Simulation summary

DD-r2SCANH with spin-orbit coupling run on ordered Ba0.2Sr0.8O (C2/m, monoclinic) finished: excess of the smallest direct bandgap over the fundamental bandgap at the DD-r2SCANH level = 0.04 eV
DD-r2SCANH run on Nd2PtO4 (Cmce, orthorhombic) (remark: 4f levels left out) finished: excess of the smallest direct bandgap over the fundamental bandgap at the DD-r2SCANH level = 0.00 eV
DD-r2SCANH with spin-orbit coupling run on MgZr2O5 (Cmcm) finished: excess of the smallest direct bandgap over the fundamental bandgap at the DD-r2SCANH level = 0.13 eV
DD-r2SCANH with spin-orbit coupling run on CdAl2Sb2Te (P3m1) finished: excess of the smallest direct bandgap over the fundamental bandgap at the DD-r2SCANH level = 0.00 eV
DD-r2SCANH with spin-orbit coupling run on Zr2ON2 (C2/m, monoclinic) finished: excess of the smallest direct bandgap over the fundamental bandgap at the DD-r2SCANH level = 0.26 eV
DD-r2SCANH with spin-orbit coupling run on BaCdGeTe4 (Ama2, orthorhombic) finished: excess of the smallest direct bandgap over the fundamental bandgap at the DD-r2SCANH level = 0.18 eV
DD-r2SCANH with spin-orbit coupling run on Ag2MgGeSe4 (Pc) finished: excess of the smallest direct bandgap over the fundamental bandgap at the DD-r2SCANH level = 0.00 eV
DD-r2SCANH run on 10H-SiC (P3m1, trigonal) finished: excess of the smallest direct bandgap over the fundamental bandgap at the DD-r2SCANH level = 1.22 eV
DD-r2SCANH with spin-orbit coupling run on Ba2GaHP4O14 (P-1) finished: excess of the smallest direct bandgap over the fundamental bandgap at the DD-r2SCANH level = 0.22 eV
DD-r2SCANH with spin-orbit coupling run on RbPbBr3 (Pnma, orthorhombic) finished: excess of the smallest direct bandgap over the fundamental bandgap at the DD-r2SCANH level = 0.13 eV
DD-r2SCANH with spin-orbit coupling run on alpha-quartz-type GaAsO4 finished: excess of the smallest direct bandgap over the fundamental bandgap at the DD-r2SCANH level = 0.09 eV
DD-r2SCANH with spin-orbit coupling run on BaSi(PO4)2 (C2/m) finished: excess of the smallest direct bandgap over the fundamental bandgap at the DD-r2SCANH level = 0.08 eV
DD-r2SCANH with spin-orbit coupling run on wurtzite LiBr (P6_3mc, hexagonal) finished: excess of the smallest direct bandgap over the fundamental bandgap at the DD-r2SCANH level = 0.00 eV
DD-r2SCANH with spin-orbit coupling run on zinc-blende CdS (F-43m, cubic) finished: excess of the smallest direct bandgap over the fundamental bandgap at the DD-r2SCANH level = 0.00 eV
DD-r2SCANH with spin-orbit coupling run on Cu2MgSiTe4 (I-42m, tetragonal) finished: excess of the smallest direct bandgap over the fundamental bandgap at the DD-r2SCANH level = 0.10 eV
DD-r2SCANH with spin-orbit coupling run on MgSbF5 (P21/c) finished: excess of the smallest direct bandgap over the fundamental bandgap at the DD-r2SCANH level = 0.00 eV
DD-r2SCANH run on KNdPdO3 (C2/m, monoclinic) (remark: 4f levels left out) finished: excess of the smallest direct bandgap over the fundamental bandgap at the DD-r2SCANH level = 0.26 eV
DD-r2SCANH with spin-orbit coupling run on ordered Mg0.75Cd0.25Te (P-43m, cubic) finished: excess of the smallest direct bandgap over the fundamental bandgap at the DD-r2SCANH level = 0.00 eV
DD-r2SCANH with spin-orbit coupling run on Cs3AgTe2 (R-3c, rhombohedral) finished: excess of the smallest direct bandgap over the fundamental bandgap at the DD-r2SCANH level = 0.00 eV
DD-r2SCANH with spin-orbit coupling run on ordered CdTe0.8Se0.2 (P3m1, trigonal) finished: excess of the smallest direct bandgap over the fundamental bandgap at the DD-r2SCANH level = 0.00 eV
DD-r2SCANH with spin-orbit coupling run on FeSbSe (P2_1/c, monoclinic) finished: excess of the smallest direct bandgap over the fundamental bandgap at the DD-r2SCANH level = 0.13 eV
DD-r2SCANH with spin-orbit coupling run on BaIn2P2 (P2_1/m, monoclinic) finished: excess of the smallest direct bandgap over the fundamental bandgap at the DD-r2SCANH level = 0.02 eV
DD-r2SCANH with spin-orbit coupling run on Ba2CdSe3 (Pnma) finished: excess of the smallest direct bandgap over the fundamental bandgap at the DD-r2SCANH level = 0.00 eV
DD-r2SCANH run on MgCN2 (R-3m) finished: excess of the smallest direct bandgap over the fundamental bandgap at the DD-r2SCANH level = 0.70 eV